Computed values

Crystal & Symmetry & Method & Remark & Result \\
\hline
Pu2Au2In & P4/mbm & PBEsol+D3(BJ) & not the ground state & N(E) within ~0.2 eV of EF 3.423 states/eV per atom; spin polarization P close to the Fermi level 84.26 %; largest on-site spin moment 4.896 μB \\
ordered Mg0.25Cd0.75S0.625Se0.375 & P3m1 & PET-OMat-S (machine-learned potential) & - & lowest zone-centre optic mode frequency (negative when imaginary) 20.21 cm-1 \\